| compound | symmetry | case | functional | remark | E_vac − E_VBM [eV] |
|---|---|---|---|---|---|
| Ge3Si | P63mc | (10-10) surface, 3.5 Å film, hydrogen-capped | HSE06@PBE | - | 5.32 |
| beta-Ga2Se3 | Cc | (010) surface, 5.8 Å thick layer | HSE06@PBE | - | 6.10 |
| monoclinic FeAsS | P21/c | (001) surface, 5.3 Å thick layer | GGA-PBEsol | doubtful | 4.92 |
| trigonal InGaSe2 | P3m1 | two-dimensional crystal, 2 ML | PBEsol+D3 | doubtful | 5.40 |
| Zn5SeTe4 | R3m | (11-20) surface, 8.5 Å film | HSE | - | 5.82 |
| tetragonal CuBiOTe | P4/nmm | (100) surface, 4.0 Å thick layer | r²SCAN | - | 3.71 |
| Si4H | - | two-dimensional crystal, H → F in the outermost H layer | GGA-PBEsol | - | 6.59 |
| SnSi2Ge3 | Cm | (010) surface, 8.1 Å film, hydrogen-capped | HSE | - | 4.96 |